formula	space group	case	theory	remark	result
Al3Y	P63/mmc	antisite disorder, long-range order parameter 0.00, where 1 is ordered and 0 random	DFT-PBEsol	the lattice partly rebuilt itself on relaxing; a cell changed shape, which a film might not allow	density 3.50 g/cm³; volume change from the perfect crystal with as many sites (uncertain by 0.5 points or more) 5.2 %
C-doped Pca2₁ HfO2 with C substituting on 1.56% of the anion sublattice and compensating O vacancies on 1.56% of O sites	-	Hf32CO62 supercell, cell shape and volume relaxed to zero stress	r2SCAN+rVV10	-	density 10.486 g/cm³; effective polar phonon frequency 302 cm-1